Computed values

Ac4 N2 Te3 in C2/m, monoclinic by r²SCAN -> polycrystalline transverse sound velocity 1.656 km/s, θD^el 172.5 K
Al2 Ca1 Ga2 O7 in P-1, triclinic by SevenNet-0 (machine-learned potential) -> polycrystalline transverse sound velocity 3.312 km/s, θD^el 465.8 K
As2 B1 In3 P1 Sb1 in Cm, monoclinic by PBEsol -> polycrystalline transverse sound velocity 2.073 km/s, θD^el 237.7 K
Co1 Ni1 Ta1 in Imma, orthorhombic by HSE06 -> polycrystalline transverse sound velocity 2.926 km/s, θD^el 420.2 K
Ba2Sr2Li3AgAs4 in Imm2 by PET-MAD-S 1.6 (machine-learned potential) -> polycrystalline transverse sound velocity 2.610 km/s, θD^el 290.6 K
Au in R-3m, rhombohedral by PBEsol -> polycrystalline transverse sound velocity 1.202 km/s, θD^el 158.0 K [experiment: Au (fcc, Fm-3m): Debye temperature = 165 K; Au (phase not stated): transverse speed of sound = 1200 m/s, or 1.2 km/s (from measured elastic properties)]
Cd2 S3 Sr1 in Immm, orthorhombic by PBEsol -> polycrystalline transverse sound velocity 2.415 km/s, θD^el 287.3 K
CsAgAu2Se2 in C2/m by PBEsol -> polycrystalline transverse sound velocity 0.978 km/s, θD^el 103.5 K
Ge1 Hf1 Mg1 O5 in Cmc21, orthorhombic by MACE-MPA-0 (machine-learned potential) -> polycrystalline transverse sound velocity 3.231 km/s, θD^el 464.6 K
LiCuAl2SeTe3 in P1 by PET-MAD-S 1.6 (machine-learned potential) -> polycrystalline transverse sound velocity 2.118 km/s, θD^el 235.0 K
Cd3 Hg3 S1 Se2 Te3 in Cm, monoclinic by PET-OMAD-S (machine-learned potential) -> polycrystalline transverse sound velocity 1.386 km/s, θD^el 148.6 K
Bi2 O8 S1 Sb4 in P-1, triclinic by PBEsol -> polycrystalline transverse sound velocity 1.752 km/s, θD^el 220.7 K
Ga2 In1 Mg2 Ru1 in C2/m, monoclinic by HSE06 -> polycrystalline transverse sound velocity 2.901 km/s, θD^el 366.1 K
As1 Ga1 In5 N1 P4 in R3, rhombohedral by MACE-MPA-0+D3(BJ) (machine-learned potential) -> polycrystalline transverse sound velocity 2.361 km/s, θD^el 276.9 K
Sc4Te7Se in P1 by PET-OMat-S (machine-learned potential) -> polycrystalline transverse sound velocity 1.888 km/s, θD^el 199.7 K
ordered In0.2Al0.8P0.2Sb0.8 in I-4, tetragonal by PBEsol -> polycrystalline transverse sound velocity 2.596 km/s, θD^el 283.6 K
Cr1 Mo5 V4 in Amm2, orthorhombic by MACE-MPA-0 (machine-learned potential) -> polycrystalline transverse sound velocity 3.176 km/s, θD^el 437.3 K
CsRb3TlBr5 in P1 by MACE-MPA-0 (machine-learned potential) -> polycrystalline transverse sound velocity 1.273 km/s, θD^el 120.0 K
La1 O8 V2 Y1 in I-4m2, tetragonal by SevenNet-0+D3(BJ) (machine-learned potential) -> polycrystalline transverse sound velocity 2.867 km/s, θD^el 394.6 K
Al3As2Sb in I-4m2 by PBEsol -> polycrystalline transverse sound velocity 2.997 km/s, θD^el 340.2 K
Ba1 O6 Sb2 in Pbam, orthorhombic by HISS -> polycrystalline transverse sound velocity 3.679 km/s, θD^el 513.0 K
Ni1 Pt3 W1 in Cm, monoclinic by PET-OMat-S (machine-learned potential) -> polycrystalline transverse sound velocity 2.274 km/s, θD^el 310.3 K
Mn1 Pd5 in P-62m, hexagonal by PBEsol (remark: not the ground state) -> polycrystalline transverse sound velocity 2.162 km/s, θD^el 297.7 K
ordered Cd0.4Hg0.6S0.2Se0.2Te0.6 in Cm, monoclinic by PBEsol -> polycrystalline transverse sound velocity 1.432 km/s, θD^el 152.6 K